formula & space group & system & functional & remark & result \\
\hline
H$_2$Al$_2$TeSeO$_{10}$ & C2 & - & r2SCAN & - & crystallographic density D$_x$ 4.003 g/cm^3; average nearest-neighbor distance 1.555 angstrom; lattice constant a 7.464 angstrom; b-axis lattice constant 7.429 angstrom; length of lattice vector c 7.247 angstrom; lattice angle β of the conventional cell 119.3 degrees \\
Mo5Pt4 & I4/mmm & neutral Pt vacancy, 27-atom cell & HSE06 & - & N(E) within ~0.4 eV of E$_F$ 0.661 states/eV per atom \\
KNbO3 & Pm & La substituting for Nb, 1 in 6 & LDA & doubtful: it includes the strain energy of another functional's geometry & energy of substitution 4.47 eV \\
TiPd & - & film, in (100) orientation,, around 11 angstroms thick, outermost palladium swapped out for gold & LDA & - & work function Φ 4.88 eV \\
Ni$_4$Co$_3$In$_3$ & P2/m & - & HSE06 & - & formation enthalpy -0.03 eV per atom \\
SrS3 & P-421m & (100) surface, 13.3 Å film & LDA & doubtful: it includes the strain energy of another functional's geometry & surface energy 0.52 J/m2 \\
ordered Hf$_2$TiSi$_{0.5}$Ge$_{1.5}$ & Cm & - & MACE-MPA-0 (machine-learned potential) & - & G$_{Hill}$ 67.55 GPa; modulus of elasticity (Hill average) 174.1 GPa; highest Γ-point phonon frequency of the simulation cell 390.7 cm-1; mixing energy relative to Hf$_2$TiSi$_2$ and Hf$_2$TiGe$_2$ in the C2/m structure -9.189 meV per atom; ν$_H$ 0.288; v$_L$ (polycrystal) 4.825 km/s \\
ZrSn$_2$SSe$_5$ & Cm & 2D sheet, 1 monolayer & LDA & doubtful: it includes the strain energy of another functional's geometry & formation enthalpy -0.61 eV per atom \\
(110) CoFe surface & Pm$\bar{3}$m & slab thickness = 7.9 Å & SevenNet-0 (machine-learned potential) & - & surface energy 1.96 J/m2 \\
ZrNbMo & Imma & - & r2SCAN & - & lattice constant a 5.361 angstrom; b-axis lattice constant 5.581 angstrom; length of lattice vector c 7.688 angstrom \\
ordered Cd$_{0.5}$Hg$_{0.5}$Te$_{0.125}$S$_{0.875}$ & P1 & - & r2SCAN & - & conduction-band effective mass 0.06 mₑ \\
TaGeTe4 & - & sheet & LDA & - & N(E) within ~0.4 eV of E$_F$ 0.388 states/eV per atom \\
(010) LaCrS$_3$ surface & Pnma & slab thickness = 5.7 Å & HSEsol & - & maximum local spin moment 2.957 Bohr magnetons \\
ordered InP$_{0.6}$As$_{0.4}$ & C2/m & Sn$_\text{P}$ (site 2 of 2), 1 out of 9 & HSE06 & - & energy of substitution 0.63 eV \\
(100) Ta$_6$Ru$_5$Rh surface & C2/m & slab thickness = 12.5 Å & PBEsol & - & N(E) within ~0.2 eV of E$_F$ 0.911 states/eV per atom \\
PbMn$_2$Cl$_6$ & P$\bar{3}$1m & - & r2SCAN & - & calculated energy gap 3.02 eV \\
Ba$_3$Mg$_2$Al$_7$ & R$\bar{3}$m & Cd$_\text{Al}$ (6-fold site), 1 out of 28 & AM05 & doubtful: it includes the strain energy of another functional's geometry & energy of substitution 0.02 eV \\
V7Sn & I4/mmm & - & MACE-MPA-0 (machine-learned potential) & - & G$_{Hill}$ 49.53 GPa; modulus of elasticity (Hill average) 134.9 GPa; C11 229.0 GPa; C12 129.9 GPa; C13 131.3 GPa; C33 223.0 GPa \\
AgCuNiSn & Ama2 & - & SevenNet-l3i5 (machine-learned potential) & - & formation enthalpy -0.02 eV per atom \\
CsCo$_2$Se$_2$ & I4/mmm & I$_\text{Se}$, 1 out of 10 & BEEF-vdW & - & N(E) within ~0.4 eV of E$_F$ 0.823 states/eV per atom; spin polarisation in the vicinity of the Fermi level 14.74 %; total spin moment per cell 10.34 Bohr magnetons; maximum local spin moment 1.162 Bohr magnetons \\
(11$\bar{2}$0) ordered In$_{0.2}$Ga$_{0.8}$As$_{0.4}$Sb$_{0.6}$ surface & R3m & slab thickness = 8.5 Å & PBEsol & - & E$_{vac}$ − E$_{VBM}$ 4.71 eV \\
VRh$_3$Ga$_2$ & P4/mmm & Zn$_\text{Ga}$, 1 out of 8 & HSEsol & - & N(E) within ~0.4 eV of E$_F$ 0.384 states/eV per atom \\
Cd2Zn3Se2Te3 & Cm & I substituting for Se (next to 2 Cd and 2 Zn), 1 in 6 & PBEsol+D3(BJ) & - & calculated largest eigenvalue gap in the neighborhood of the Fermi level 0.710 eV; calculated highest occupied to lowest unoccupied eigenvalue gap 0.000 eV \\
(0001) neptunium triiodide surface & P6$_3$/m & slab thickness = 9.1 Å & LDA+U & not the ground state; doubtful: it includes the strain energy of another functional's geometry & surface energy 0.38 J/m2 \\
AuAlS$_2$ & P4$_2$/m & neutral V$_\text{S}$, 32-atom host supercell, chemical potentials taken from the elemental phases & r2SCAN & - & energy of formation 2.12 eV \\
Fe$_2$CoCuN & P4/mmm & C$_\text{N}$, 1 out of 8 & r2SCAN & - & N(E) within ~0.4 eV of E$_F$ 0.754 states/eV per atom; spin polarisation in the vicinity of the Fermi level -63.50 %; total spin moment per cell 51.42 Bohr magnetons; maximum local spin moment 2.575 Bohr magnetons \\
LaY$_5$AsP$_5$ & P1 & - & PBEsol & - & calculated energy gap 0.00 eV \\
Ti$_3$Pd$_5$ & P4/mmm & As$_\text{Ti}$ (next to 10 Pd and 4 Ti), dopant: As, 8.33% & r²SCAN+rVV10 & - & N(E) within ~0.4 eV of E$_F$ 0.760 states/eV per atom \\
Ta2Nb3Ru5 & P2/m & - & TM & - & N(E) within ~0.4 eV of E$_F$ 0.602 states/eV per atom \\
(110) ZrRuFeSn surface & F$\bar{4}$3m & slab thickness = 6.7 Å & r2SCAN & - & N(E) within ~0.2 eV of E$_F$ 0.697 states/eV per atom; spin polarisation in the vicinity of the Fermi level -33.81 %; maximum local spin moment 2.662 Bohr magnetons \\
beryllium diphosphide & C2/c & Al$_\text{P}$ (site 1 of 5), 1 out of 16 & AM05 & doubtful: it includes the strain energy of another functional's geometry & energy of substitution 2.33 eV \\
ZrZnInAl & Pmmm & Pb$_\text{In}$, 1 out of 8 & r²SCAN+rVV10 & - & N(E) within ~0.4 eV of E$_F$ 0.264 states/eV per atom \\